Computed values

* LiZn(SO4)F (Pnma), (101) surface, ending in O (out of SOF) over 2 O, ZnO, S2O (out of S2O2) and ZnO, from the bulk band edges: HSE06 electron affinity χ 3.03 eV